crystal, space group, case, functional, remark, result
Ag at the Σ7 (321) symmetric tilt boundary with a [-111] tilt axis in bcc molybdenum, -, 1.08 at/nm² of solute, r2SCAN meta-GGA, this method missed its lab check, segregation energy from its most stable site in bulk Mo (negative if bound) (most stable site) -0.82 eV
non-crystalline In-Zn oxide of metal composition In:Zn = 5:1, -, "O atom (bonded to 3 In and 1 Zn; 2.99 Å from the defect) at an O vacancy (charge +2; the missing O was bonded to 3 In; nearest metals In at 2.3 Å, In at 2.5 Å, In at 3.0 Å, In at 3.6 Å and In at 3.7 Å)", r2SCAN meta-GGA, "such values missed their lab check; a learned potential made the glass; includes a lasting rearrangement of the glass; the sign means little, as η is near 1", quadrupole coupling C_Q of ¹⁷O -2.82 MHz; field-gradient asymmetry η 0.99
solid Ti(C6H6NO)2(OtBu)2 (C6H6NO has SMILES [O-]Cc1ccccn1), -, "molecular crystal, space group P21/c, 8 formula units per primitive cell", rev-vdW-DF2, this method missed its lab check on differences between like compounds; this functional's sublimation energies depend on the pseudopotentials, static sublimation energy (no vibrations) 148.8 kJ/mol; sublimation enthalpy at 298 K (estimated as the static energy minus 2RT) 143.9 kJ/mol; energy to separate the crystal into unrelaxed molecules 161.8 kJ/mol; energy change of a free molecule on relaxing from its shape in the crystal -12.9 kJ/mol
the gas-phase dissociative ionization e⁻ + Nb(SiH3)Cl4 → NbCl4⁺ + SiH3 + 2 e⁻, -, -, CCSD(T)//ωB97X-D3(BJ), not checked against measurements, thermochemical threshold energy at 0 K 9.20 eV
a-HfO2 (6.7 F/nm²), -, "Si atom (bonded to H and 3 C) of intact adsorbed SiHMe3, adsorbate coverage of 0.84 per nm²", HSE06 ΔSCF on r²SCAN+rVV10 geometries, "not checked against measurements; one small patch, and a learned potential made the glass; the surface is metastable, as it has a lower form", core-level Si 2p3/2 binding-energy shift (relative to Si bonded to H and 3 C in gaseous SiHMe3) 0.44 eV
perovskite BaTiO3 with 1 Ba replaced by La and 1 Ti by Sc in a supercell of 8 formula units, -, "space group R3m, single quasi-random configuration, relaxed stress-free cell", DFT (PBEsol), not checked against measurements, calculated band gap 2.4 eV
Li-In co-doped wurtzite ZnO with 25% Li and 25% In on the cation sites, -, "0 GPa, one Zn24Li12In12O48 quasirandom supercell, spatially uniform +P to −P switching through P6_3/mmc", DFT-LDA, the same calculation in r2SCAN+rVV10 missed its lab check; real films switch at far lower fields, intrinsic coercive field from the path's steepest slope (forward) 6.7 MV/cm; intrinsic coercive field from the path's steepest slope (backward) 7.2 MV/cm
extra germanium atom in phosphosilicate glass with a 1:8 P-to-Si ratio, -, "in the 0 charge state, mean over the most stable site of each cell", PBEsol on r²SCAN geometries, not checked against measurements; the glass is a bond-switching model, solution energy (against bulk Ge) 1.53 eV; solution energy (against a free Ge atom) -2.62 eV
Al3Sc, Pm-3m, "randomly placed Re atoms on Al sites, 2.9 per 100 lattice sites, or 4% of the Al sites, atoms at rest, averaged over directions", LDA + Kubo-Greenwood on PBEsol geometries, -, residual resistivity 72.4 μΩ cm; residual resistivity per defect concentration 25 μΩ cm per % of sites
insertion channel of the gas-phase SiF2 + RhH(CO)4 reaction leading to Rh(SiHF2)(CO)4, -, -, ωB97M-V//ωB97X-D3(BJ), this method missed its lab check on transition metals' reaction enthalpies, reaction enthalpy at 298 K -173.4 kJ/mol; Gibbs energy of reaction at 100 °C and 1 bar -110.1 kJ/mol; Gibbs energy of reaction at 200 °C and 1 bar -92.4 kJ/mol; Gibbs energy of reaction at 300 °C and 1 bar -74.7 kJ/mol; Gibbs energy of reaction at 400 °C and 1 bar -57.1 kJ/mol
gaseous ZrF4(AsH3)⁻, -, "doublet, in loosely held pieces, anion of: (arsine)tetrafluorozirconium", ωB97X-D3(BJ), -, Hirshfeld charge on the Zr atom 0.50 e; least positive Hirshfeld charge on one F atom -0.36 e; most positive Hirshfeld charge on one F atom -0.33 e; Hirshfeld spin population on the Zr atom 0.91; Hirshfeld spin population on each F atom 0.02
reaction TiCpCl3* → TiCpCl2* + Cl* on Si-terminated C54-TiSi2(111) precovered with 7.3 CH3 per nm², -, surface cell area 1.36 nm², RPBE//rev-vdW-DF2, "the barrier may be too high, as the path starts above the reactants' lowest state; the surface itself rearranges; counts from the reactant's rearranged layer; the top may be too high, as its layer is in a higher form than the reactant's; may include a further rebuilding of the surface", energy of the transition state relative to the gas-phase reactant 2.39 eV